When monoclinic SnZn4SSe4 (space group C2/m) is calculated with PET-OMat-S (machine-learned potential), the Hill-averaged shear modulus G_H is 20.63 GPa and the aggregate Young's modulus Y (VRH) is 52.96 GPa.

When hexagonal GdHgAl (space group P63/mmc) is calculated with MACE-MPA-0 (machine-learned potential), the Hill-averaged shear modulus G_H is 42.76 GPa, the aggregate Young's modulus Y (VRH) is 104.7 GPa, the elastic stiffness c11 is 148.1 GPa, the elastic stiffness c12 is 40.67 GPa, the elastic stiffness c13 is 42.48 GPa and the elastic stiffness c33 is 65.22 GPa.

We ran EAM (force field) on tetragonal Fe2Co5 (space group I4/mmm) and found that its Hill-averaged shear modulus G_H is 49.56 GPa, its aggregate Young's modulus Y (VRH) is 134.5 GPa, its elastic stiffness c11 is 261.0 GPa, its elastic stiffness c12 is 65.49 GPa, its elastic stiffness c13 is 145.7 GPa and its elastic stiffness c33 is 178.4 GPa.

We ran PBE+D3(BJ) on monoclinic ZrPtSe4 (space group P2/m) (remark: doubtful) and found that its Hill-averaged shear modulus G_H is 23.13 GPa, its aggregate Young's modulus Y (VRH) is 58.45 GPa and its VRH Poisson's ratio is 0.264.

When orthorhombic GeS is calculated with rVV10, the Hill-averaged shear modulus G_H is 19.57 GPa, the aggregate Young's modulus Y (VRH) is 48.59 GPa and the VRH Poisson's ratio is 0.241.

Experimentally, BaSnO3 (Pm-3m) has a shear modulus of 99.9 GPa (cubic, ceramic, 298 K, about 95% dense) and a Young's modulus of 244 GPa (cubic, ceramic). We ran rigid-ion Morse (force field) on cubic BaSnO3 (space group Pm-3m) and found that its Hill-averaged shear modulus G_H is 92.22 GPa, its aggregate Young's modulus Y (VRH) is 230.7 GPa, its elastic stiffness c11 is 267.2 GPa, its elastic stiffness c12 is 97.51 GPa and its elastic stiffness c44 is 97.49 GPa.

We ran r2SCAN on Ga3P2Sb (space group I-4m2) and found that its Hill-averaged shear modulus G_H is 46.64 GPa, its aggregate Young's modulus Y (VRH) is 115.9 GPa, its elastic stiffness c11 is 146.8 GPa, its elastic stiffness c12 is 26.16 GPa and its elastic stiffness c13 is 52.78 GPa.

When chalcopyrite CuGaS2 is calculated with PBEsol, the Hill-averaged shear modulus G_H is 36.56 GPa, the aggregate Young's modulus Y (VRH) is 96.46 GPa, the elastic stiffness c11 is 118.4 GPa, the elastic stiffness c12 is 73.31 GPa, the elastic stiffness c13 is 74.13 GPa and the elastic stiffness c33 is 119.7 GPa.

Measurements on CsCl (Pm-3m) find a shear modulus of 10 GPa (cubic, polycrystal, 293 K), a Young's modulus of 25 GPa (cubic, polycrystal, 293 K), a C11 of 36.44 GPa (single crystal, 298 K), a C12 of 9 GPa (CsCl type, 298 K) and a C44 of 8 GPa (single crystal, 293 K, ultrasonic). We ran PBE+D3(BJ) on alpha-CsCl (space group Pm-3m) and found that its Hill-averaged shear modulus G_H is 9.89 GPa, its aggregate Young's modulus Y (VRH) is 24.87 GPa, its elastic stiffness c11 is 35.55 GPa, its elastic stiffness c12 is 7.84 GPa and its elastic stiffness c44 is 7.87 GPa.

We ran PBEsol on tetragonal Ga2AlP3 (space group I-4m2) and found that its Hill-averaged shear modulus G_H is 50.44 GPa, its aggregate Young's modulus Y (VRH) is 126.5 GPa, its elastic stiffness c11 is 162.8 GPa, its elastic stiffness c12 is 32.23 GPa and its elastic stiffness c13 is 62.13 GPa.

We ran PET-OMAD-S (machine-learned potential) on hexagonal NbSiC2 (space group P63mc) and found that its Hill-averaged shear modulus G_H is 75.95 GPa, its aggregate Young's modulus Y (VRH) is 201.3 GPa, its elastic stiffness c11 is 324.0 GPa, its elastic stiffness c12 is 99.32 GPa, its elastic stiffness c13 is 138.3 GPa and its elastic stiffness c33 is 331.5 GPa.

When rhombohedral ScInGa2O6 (space group R3) is calculated with MACE-MPA-0 (machine-learned potential), the Hill-averaged shear modulus G_H is 70.41 GPa, the aggregate Young's modulus Y (VRH) is 184.1 GPa, the elastic stiffness c11 is 291.7 GPa, the elastic stiffness c12 is 142.6 GPa, the elastic stiffness c13 is 92.34 GPa and the elastic stiffness c33 is 223.9 GPa.

When hexagonal Li9Sn4 (space group P63/mmc) is calculated with MACE-MPA-0 (machine-learned potential), the Hill-averaged shear modulus G_H is 18.31 GPa, the aggregate Young's modulus Y (VRH) is 44.84 GPa, the elastic stiffness c11 is 54.45 GPa, the elastic stiffness c12 is 20.72 GPa, the elastic stiffness c13 is 3.59 GPa and the elastic stiffness c33 is 79.70 GPa.

Experimentally, Si (Fd-3m) has a shear modulus of 66.6 GPa (isotropic aggregate from single-crystal elastic data), a Poisson's ratio of 0.279, a longitudinal speed of sound of 9.04 km/s and a transverse speed of sound of 5.39 km/s (single crystal). Experimentally, Si (cubic, Fd-3m) has a Knoop hardness of 1150 kgf/mm² (298 K). Experimentally, Si (diamond, Fd-3m) has a Young's modulus of 160 GPa. We ran r²SCAN+rVV10 on R8 Si (space group R-3) (remark: doubtful) and found that its Hill-averaged shear modulus G_H is 69.56 GPa, its aggregate Young's modulus Y (VRH) is 165.5 GPa, its VRH Poisson's ratio is 0.190, its empirically estimated Vickers hardness is 10.50 GPa, its v_L (polycrystal) is 8.387 km s⁻¹ and its polycrystalline transverse sound velocity is 5.190 km s⁻¹.

When rhombohedral Y3AlN4 (space group R-3m) is calculated with LDA, the Hill-averaged shear modulus G_H is 106.8 GPa, the aggregate Young's modulus Y (VRH) is 270.4 GPa, the elastic stiffness c11 is 330.0 GPa, the elastic stiffness c12 is 138.0 GPa and the elastic stiffness c13 is 103.8 GPa.

When monoclinic Ti3VC2N2 (space group Cm) is calculated with PET-MAD-S 1.6 (machine-learned potential), the Hill-averaged shear modulus G_H is 168.9 GPa and the aggregate Young's modulus Y (VRH) is 418.9 GPa.